- AgYTe2 (C2/m): vdW-DF-cx directionally averaged hole effective mass (harmonic mean) 0.206 m₀